Simulation summary

| Formula | Symmetry | System | Functional | Remark | Result |
|---|---|---|---|---|---|
| CaZn3(CO3)4 | R32 | - | r2SCAN | - | formation energy from the elements -1.77 eV/atom |
| CaCu5-type Pt5Sr | - | - | r2SCAN | - | plasma energy ħω_p along a 4.5 eV; plasma energy along the c axis 5.5 eV |
| FeZnF4 | Cmmm | at 300 kelvin | r2SCAN+U | - | cubic anharmonicity of the forces at classical thermal amplitudes as a percentage of the harmonic term 22; % of heat-carrying phonon scattering from 4ph processes 14; percentage contribution of tunneling to thermal conductivity 6 |
| ZnBa2SbP | P21/m | - | HSE06 + SOC | - | intrinsic σ/τ along the most conductive axis at 600 K 0.0023 ×10¹⁸ per Ω m s; intrinsic σ/τ along the most conductive axis at 900 K 0.081 ×10¹⁸ per Ω m s; undoped σ/τ along the second-best conducting axis at 600 K 0.00067 ×10¹⁸ per Ω m s; undoped σ/τ along the second-best conducting axis at 900 K 0.023 ×10¹⁸ per Ω m s; relaxation-time-normalized conductivity at 600 K (undoped, third-highest principal value) 0.00042 ×10¹⁸ per Ω m s; relaxation-time-normalized conductivity at 900 K (undoped, third-highest principal value) 0.013 ×10¹⁸ per Ω m s |
| minyulite (KAl2(PO4)2(OH)·4H2O) | - | - | r2SCAN+rVV10 and r2SCAN | - | Frohlich constant for electrons 2.54; electron polaron binding energy E_p 205 meV; electron polaron effective mass 0.90 m_e; average longitudinal optical (LO) phonon energy 78 meV |
| ScBi3Se6 | P21/m | - | r2SCAN + SOC | The undoped crystal's own electrons and holes change the coefficient by 10 μV/K or more up to 10¹⁹ per cm³ at 600 K and up to 10²⁰ at 900 K, and the second set's often at heavier doping and lower temperature too. Those values, of which some even have their sign reversed, hang on the gap, and on giving electrons and holes the same relaxation time. r2SCAN usually makes a gap too narrow. HSE06 gives these bands a gap of 0.56 eV | relaxation-time-normalized conductivity at 300 K (undoped, third-highest principal value) 0.00088 ×10¹⁸ per Ω m s; relaxation-time-normalized conductivity at 600 K (undoped, third-highest principal value) 0.090 ×10¹⁸ per Ω m s; relaxation-time-normalized conductivity at 900 K (undoped, third-highest principal value) 0.41 ×10¹⁸ per Ω m s |
| V2MnBaLi2O8 | P-3 | - | r2SCAN+U | - | average frequency weighted by the Li partial VDOS 398 1/cm; average frequency weighted by the Ba partial VDOS 95 1/cm; average frequency weighted by the Mn partial VDOS 187 1/cm; average frequency weighted by the V partial VDOS 421 1/cm; average frequency weighted by the O partial VDOS 422 1/cm |
| SnSrSiS4 | P21/m | - | r2SCAN | has imaginary modes; without LO-TO splitting | highest phonon wavenumber at q = 0 (without LO–TO splitting) 568 1/cm |
| MgScGaO4 | Imma | at 600 K | r2SCAN | - | κ_L 13 W/(m K); lattice thermal conductivity κ_l in the absence of isotopic disorder 13 W/(m K); polycrystalline lattice thermal conductivity (100 nm grain size) 7.4 W/(m K); lattice thermal diffusivity α_L 3.6 mm²/s; constant-volume heat capacity 3.51 MJ/(m³ K); heat-capacity-weighted mean anharmonic linewidth relative to frequency (%) 2.5 |
| beta-Sr2SiO4 | P21/c | p-type conduction | HSE06 + SOC | - | thermopower at 300 K for a doping level of 1e+18 cm⁻³ 695 uV/K; thermopower at 300 K for a doping level of 1e+19 cm⁻³ 497 uV/K; thermopower at 300 K for a doping level of 1e+20 cm⁻³ 303 uV/K; thermopower at 300 K for a doping level of 1e+21 cm⁻³ 132 uV/K |
| Zr5C4N | R-3m | - | r2SCAN | - | T_c assuming an effective Coulomb repulsion μ* of 0.10 1.1 K; T_c assuming an effective Coulomb repulsion μ* of 0.16 0.00 K |
| BaCu2SiSeS3 | P1 | - | r2SCAN | - | hole polaron coupling constant (Froehlich alpha) 2.33; polaron binding energy E_p (holes) 52 meV; polaron-renormalized hole effective mass 2.1 m_e; average longitudinal optical (LO) phonon energy 22 meV |